rev-vdW-DF2 predicts that the surface step RuF5* + Zn* → RuF4* + ZnF* on the (0001) face of ruthenium (remark: the saddle is only one stage's, and another may be higher; DFT didn't follow the whole path) has a Ru–F distance in the transition state, breaking bond of 2.42 angstrom, a fluorine-zinc distance in the activated complex (bond being formed) of 2.21 angstrom, a magnitude of the TS imaginary frequency with the slab atoms held fixed of 97 cm^-1, a net adsorbate charge at the transition state from Bader analysis of -1.00 e and a ZPE correction to E_a,fwd of -0.03 eV.